γ-InSe:Si (R3m) with 3.12% of In replaced by Si (5.3 × 10^20 cm^-3) (bulk layered crystal, periodic array of neutral dopants, site beside 3 Se and 1 In (in its layer's upper half, along z), at the undoped r2SCAN+rVV10 lattice, site symmetry 3m) was studied in r2SCAN+rVV10 (remark: not checked against measurements; another form is close in energy, and other methods may prefer it; rough, as the carriers share unlike valleys), where its mean linear lattice strain if the cell were freed equals -0.143 %, its lattice strain along c if the cell were freed equals -0.313 %, its lattice strain perpendicular to c if the cell were freed equals -0.059 %, its linear lattice strain per dopant density equals -2.70 Å³ and its calculated change in the band gap from the dopants' lattice strain alone equals -0.008 eV.
hexagonal AlN (P63mc) with O substituting for 2.78% of the N atoms (1.3×10²¹ cm⁻³) (neutral dopants on a regular lattice, r2SCAN cell of the dopant-free crystal) was studied in r2SCAN (remark: not checked against measurements; rough, as the carriers share unlike valleys), where its mean linear lattice strain if the cell were freed equals 0.184 %, its lattice strain along c if the cell were freed equals 0.286 %, its lattice strain perpendicular to c if the cell were freed equals 0.132 %, its linear lattice strain per dopant density equals 1.38 Å³ and its calculated change in the band gap from the dopants' lattice strain alone equals -0.042 eV.
cubic ZnS:Ga (F-43m) with Ga_Zn on 3.12% of Zn sites, 8.0×10²⁰ cm⁻³ (neutral dopants on a regular lattice, r2SCAN cell of the dopant-free crystal) was studied in r2SCAN (remark: not checked against measurements), where its mean linear lattice strain if the cell were freed equals 0.254 %, its linear lattice strain per dopant density equals 3.18 Å³ and its calculated change in the band gap from the dopants' lattice strain alone equals -0.035 eV.